Task: estimate the DFT-r2SCAN result for a bismuth atom occupying a tellurium lattice site (site 1 of 3) in a sheet of V<sub>2</sub>Te<sub>3</sub> (5.56% Bi).
Answer: geometric thickness (center to center of the outermost atoms) 4.751 Å, ⟨d⟩ from the doped site to its 3 NNs 2.845 Å and relative variation of the area per atom -0.848 %

Q: What does TASK give for a neutral Zr vacancy in ZrTiSe2Te2 (space group P3m1) (24-atom cell)?
A: The electronic DOS in a window of about ±0.4 eV centered on the Fermi energy is 0.232 states/eV per atom.